## monoclinic HfO2(-111) hydroxylated to 2.3 bridged and 2.3 terminal OH groups/nm², surface Hf atom (bonded to 6 O, and to O of the adsorbate; 1.8 Å below the adsorbate-free surface's top heavy atom) beside intact adsorbed HCOOH, coverage 0.76 per nm²
r2SCAN ΔSCF on r2SCAN+rVV10 geometries results
remark: its lab check passed, but had no case like this; its calibration, in a metal, may not carry over; at best metastable, as a reacted form is lower; less sure for a transition metal in a compound
Hf 4f7/2 XPS binding energy referred to the vacuum level of the surface before adsorption and calibrated to a single measured peak: 21.56 eV

## α-cristobalite SiO2(101) with 4.9 single silanols per nm², Hf atom (in C6H19HfInN3O2; bonded to O and 3 N) of the adsorbed product of the step In-O-H* + Hf(NMe2)4 → In-O-Hf(NMe2)3* + HNMe2 (earlier: InMe3 binds at O-H and loses Me as CH4, then H2O replaces the grafted group's Me with OH, releasing CH4 (twice)), coverage 0.61 per nm²
HSE06 ΔSCF on r2SCAN+rVV10 geometries results
remark: its lab check passed, but had no case like this; its calibration, in a metal, may not carry over; the product may have lower forms; less sure for a transition metal in a compound
Hf 4f7/2 XPS binding energy referred to the vacuum level of the surface before adsorption and calibrated to a single measured peak: 21.45 eV

## β-Si3N4(0001) with 6.0 NH2 and 6.0 NH per nm², Hf atom (in H4HfN2; bonded to 2 N, and to 4 N of the surface) of the adsorbed product of the step N-H* + N-Hf(NH2)3* → (N)2Hf(NH2)2* + NH3 (earlier: HfCl4 binds at N-H and loses Cl as HCl, then NH3 replaces the grafted group's Cl with NH2, releasing HCl (three times)), coverage 0.67 per nm²
PBEsol ΔSCF on r2SCAN+rVV10 geometries results
remark: its lab check passed, but had no case like this; its calibration, in a metal, may not carry over; the product may have lower forms; less sure for a transition metal in a compound
Hf 4f7/2 XPS binding energy referred to the vacuum level of the surface before adsorption and calibrated to a single measured peak: 19.07 eV